Simulation summary

Formula  Space group  Case  Theory  Remark  Result  measured
KAuTe  No. 194  -  r²SCAN+rVV10  -  E$_{form}$ -0.7 eV atom⁻¹  -
Ca$_{4}$LaO$_{5}$  No. 87  (310) facet  r2SCAN  -  workfunction 2.9 eV  -
Cs$_{3}$Pb$_{2}$F$_{11}$  No. 139  -  r2SCAN  -  net magnetic moment μ 0.0 Bohr magnetons per atom  -
CaIF  P4/nmm  -  r2SCAN  -  calculated density 4.13 g/cm3; signed distance to the hull of all other phases (positive above) -1 meV/atom; cohesive energy (E$_{coh}$) 4.46 eV atom⁻¹  -
LaLu$_{2}$Al$_{4}$  No. 71  -  a learned potential, on a structure that the potential relaxed and DFT didn't  -  equilibrium volume V$_{0}$ from ML force field relaxation only (no DFT relaxation) 23.01 Å³ per atom; MLFF formation energy E$_{form}$ of the MLFF-optimised structure without DFT re-optimisation -0.447 eV atom⁻¹; MLP-predicted formation energy with respect to competing phases for a structure relaxed by the MLP only, without DFT 31 meV/atom  -
Cu2ZrGeS4  Pm  -  PBE  -  atomic volume 19 Å³ per atom  -
Ce$_{2}$Ru$_{2}$Al  No. 64  -  r2SCAN  the magnetic order is undecided  largest site-resolved magnetic moment 0.17 Bohr magnetons; magnetisation μ$_{0M}$ 0.05 T; modulus of the electron spin polarization P(E$_{F}$) 2 %; E(lowest non-FM order) − E(FM) 1 meV per magnetic atom  -
BaPrFe$_{2}$Si$_{6}$  No. 99  NSP calculation  r2SCAN  -  calculated density 5.30 g/cm3  -
Lu$_{2}$Co$_{3}$Si$_{5}$  No. 128  -  PBEsol  the magnetic order is undecided  largest site-resolved magnetic moment 0.09 Bohr magnetons; magnetisation μ$_{0M}$ 0.01 T; modulus of the electron spin polarization P(E$_{F}$) 8 %; E(lowest non-FM order) − E(FM) 0.0 meV per magnetic atom  -
MgIn$_{2}$Se$_{4}$  No. 82  -  a fit to the RPA's screening (on r²SCAN's bands)  -  range-separation parameter μ 1.18 Å⁻¹  -
Tm5Pd2Tl  I4/mcm  species: H2  r2SCAN  -  exothermicity of the H$_{2}$ uptake reaction 2.28 eV per molecule; gravimetric H$_{2}$ uptake in the first step 0.21 %  -
PbInF$_{7}$  No. 4  -  HSE06  -  theoretical E$_{g}$ (direct) 4.07 eV  -
CaMg$_{2}$Pd  No. 63  -  r2SCAN  -  net magnetic moment μ 0.0 Bohr magnetons per atom  -
ScOsSi  P-62m  (11-21) surface  r2SCAN  on the ScSi side of (11−21), nearest to Os and Si  N$_{2}$ dissociation barrier relative to the adsorbed molecule at the r2SCAN level 0.83 eV; r2SCAN energy of N$_{2}$ fragments coadsorbed on neighboring sites -2.19 eV  -
CaSbO$_{2}$I  No. 65  -  r2SCAN  -  calculated density 5.15 g/cm3; signed distance to the hull of all other phases (positive above) 17 meV/atom; cohesive energy (E$_{coh}$) 4.32 eV atom⁻¹  -
NdNi₂P₂(103) slab  I4/mmm  -  r2SCAN  on (103), nearest to Ni  r2SCAN energy of CH$_{4}$ fragments coadsorbed on neighboring sites 1.11 eV  -
BN: monolayer hexagonal BN with 3 C added and 2 N removed, structure 8a206b  -  -  Ours   (PBEsol)  -  ΔE vs. initial structure 0.59 eV  -
Al$_{35}$Ga$_{10}$In$_{3}$N$_{48}$ containing carbon as an impurity  -  -  HSE (32% exact exchange)  -  ΔE vs. unstrained binaries 43 meV per cation  -
BaGeCl$_{4}$  No. 15  -  r2SCAN  -  hole self-trapping energy 0.86 eV; hole polaron level above the VBM 2.28 eV  -
MgNiGe  No. 62  -  r2SCAN  -  E$_{form}$ -0.4 eV atom⁻¹  -
β-MoB  No. 63  -  r²SCAN+rVV10  -  net magnetic moment μ 0.0 Bohr magnetons per atom  -
(Mg, In)-codoped AlN (10^15.7 and 10^19 cm⁻³, respectively) grown at 1100 °C with anion share 1 under a hydrogen partial pressure of 10^0 bar and post-annealed at 850 °C  -  -  Ours   (r²SCAN)  hydrogen from H2 or its compound with the anion, whichever gives it the lower chemical potential  Fermi level at 300 K 0.292 eV; acceptor ionisation energy 0.309 eV; dopant supersaturation -0.370 eV  -
Sc$_{2}$PCl$_{2}$  No. 166  -  vdW-DF3-opt2  -  E$_{form}$ -2.0 eV atom⁻¹  -
NiAs-type VP  -  -  r2SCAN  -  calculated density 4.86 g/cm3; signed distance to the hull of all other phases (positive above) -69 meV/atom; cohesive energy (E$_{coh}$) 4.95 eV atom⁻¹; density of states at the Fermi level 0.38 per eV per atom  density = 5 g/cm³ (specific gravity)